Simulation summary

Compound, Space group, Case, Method, Remark, Result
BaSr2Ga2Si2, -, "thin (010)-oriented layer, approximately 12 Å thick, indexed in the unit cell of the ordered structure", HISS, -, average DOS within approximately ±0.2 eV of the Fermi level 0.364 states/eV per atom
TaRu3Al2, P4/mmm, -, mBEEF, -, average DOS within approximately ±0.2 eV of the Fermi level 0.307 states/eV per atom
Ba2CaAu, R3m, "(11-20) surface, 8.9 Å film", DFT-r2SCAN, -, average DOS within approximately ±0.2 eV of the Fermi level 1.148 states/eV per atom
Au4Ag5 (100), I4/mmm, 8.6 Å thick film, DFT-r2SCAN, -, average DOS within approximately ±0.2 eV of the Fermi level 0.282 states/eV per atom
VCr2Mn, I4/mmm, "(100) surface, 8.0 Å film", DFT-HSE06, -, average DOS within approximately ±0.2 eV of the Fermi level 0.489 states/eV per atom
Hf3Ru2Pd, P4/mmm, "(110) surface, 9.0 Å film", DFT-HSE06, -, average DOS within approximately ±0.2 eV of the Fermi level 0.554 states/eV per atom
Ag8In, I4/mmm, "(001) surface, 8.3 Å film", HSEsol, -, average DOS within approximately ±0.2 eV of the Fermi level 0.300 states/eV per atom
Zr2TaSiC4, P3m1, -, r²SCAN+rVV10, -, average DOS within approximately ±0.2 eV of the Fermi level 0.378 states/eV per atom
TiNbC, R3m, -, AM05, -, average DOS within approximately ±0.2 eV of the Fermi level 0.744 states/eV per atom; avg. Fermi velocity vF 3.281 10⁵ m/s
LaAg2Zn (11-20), R-3m, 11.4 Å thick film, DFT-HSE06, -, average DOS within approximately ±0.2 eV of the Fermi level 0.672 states/eV per atom
CeIr2Ge2 (100), P4/nmm, 8.4 Å thick film, DFT-PBEsol, doubtful, average DOS within approximately ±0.2 eV of the Fermi level 1.172 states/eV per atom
Zr3FeN, Cmcm, "(110) surface, 6.2 Å film", DFT-HSE06, -, average DOS within approximately ±0.2 eV of the Fermi level 0.602 states/eV per atom
YScPt2, Fm-3m, -, HSEsol, -, average DOS within approximately ±0.2 eV of the Fermi level 0.464 states/eV per atom; avg. Fermi velocity vF 9.108 10⁵ m/s
FeCo2Pt5Ni2, P2/m, -, DFT-PBEsol, -, average DOS within approximately ±0.2 eV of the Fermi level 1.076 states/eV per atom; spin polarisation of the electronic states near the Fermi level -54.82 %; shear modulus (VRH average) 113.7 GPa; isotropic Young's modulus in the Voigt–Reuss–Hill (VRH) scheme 295.9 GPa; largest local spin magnetic moment μ_spin 2.979 μ_B; Hill-averaged Poisson ratio 0.301
ordered Cd0.8Hg0.2O (100), C2/m, 19.3 Å thick film, r²SCAN+D3(BJ), -, average DOS within approximately ±0.2 eV of the Fermi level 0.058 states/eV per atom
Rh2Pt7, P-31m, -, DFT-r2SCAN, -, average DOS within approximately ±0.2 eV of the Fermi level 1.824 states/eV per atom